Formula & Space group & System & Method & Remark & Result & lab value \\
\hline
marcasite-type FeSe2 & Pnnm & Ir substituting for Fe, 1 in 8 & LDA & doubtful: the moment doesn't fit the electron count, so bands are partly filled on this k-mesh & M_tot per cell 0.720 Bohr magnetons; largest single-site spin moment (m_max) 0.132 Bohr magnetons & - \\
NbWMoSi₆ & Fmm2, #42 & - & PET-OMAD-S (machine-learned potential) & - & K_0 191 GPa & - \\
(0 0 1) rock-salt rubidium chloride surface & - & film thickness 16.3 Å & PBEsol & - & specific surface energy 0.12 J m-2 & - \\
WSeTe & - & V_Te[0] in a sheet, supercell size: 36 atoms & PBE & doubtful & electron affinity (EA) 4.22 eV & - \\
Zr₂SSeTe₂ & P3m1, #156 & - & PBE+D3(BJ) & - & N(E) within ~0.4 eV of E_F 0.433 states/eV per atom & - \\
Pb₃Sn₂GeP₆ & P31m, #157 & - & PBEsol0 & - & calculated energy band gap 1.75 eV & - \\
In₃Al₂GaN₆ & P31m, #157 & - & PET-OMAD-S (machine-learned potential) & - & polycrystalline shear modulus in the Voigt-Reuss-Hill approximation 68.85 GPa; Hill-averaged Young's modulus 180.1 GPa; highest Γ-point phonon frequency of the simulation cell 695.1 1/cm; E_mix (ref. InAlN₂ and InGaN₂, both P3m1) -1.857 meV per atom; Poisson's ratio (Hill) 0.307; H_V (empirical estimate) 10.40 GPa & - \\
magnesium metasilicate (MgSiO₃) & R3c, #161 & (11-20) surface plane, film thickness 4.9 Å & PBEsol & - & electron affinity (EA) 3.02 eV & - \\
Zn₃CdTe₄ & Pm-3m, #221 & - & PBEsol & - & N(E) within ~0.4 eV of E_F 0.395 states/eV per atom & - \\
Mn₂Al₅ & P4/mbm, #127 & Zn_Mn, Zn doping level: 12.5% & PBE & - & N(E) within ~0.4 eV of E_F 0.489 states/eV per atom; spin polarisation near the Fermi level -13.66 %; M_tot per cell 12.27 Bohr magnetons; largest single-site spin moment (m_max) 1.995 Bohr magnetons & - \\
hcp gadolinium & - & - & PBE & doubtful & N(E) within ~0.2 eV of E_F 1.833 states/eV per atom; spin polarisation near the Fermi level -36.05 % & - \\
(0 1 0) CoFe₂ surface & Cmmm, #65 & film thickness 11.8 Å & LDA & - & mean nearest-neighbour (NN) spacing 2.372 Å; extent of the slab's atomic coordinates along the surface normal 9.801 Å; shortest interatomic distance d_min 2.326 Å & - \\
InAlPSb & P3m1 & - & PET-OMAD-S (machine-learned potential) & - & lowest zone-center optical phonon frequency (negative if imaginary) 42.60 1/cm & - \\
ScVAl₂ & Pmmm, #47 & - & r²SCAN & doubtful: it includes the strain energy of another functional's geometry & enthalpy of formation -0.31 eV/atom & - \\
tetragonal silver gallium sulfide & - & - & PBEsol & doubtful: it includes the strain energy of another functional's geometry & enthalpy of formation -0.52 eV/atom & formation enthalpy = -302.8 kJ/mol (298 K, EMF) \\
In₂Ga₄P₃Sb₃ & Pmm2, #25 & Oᵢ[0], 24-site supercell, all Δμ = 0 relative to the elemental phases & SevenNet-l3i5 (machine-learned potential) & - & defect formation energy -1.59 eV & - \\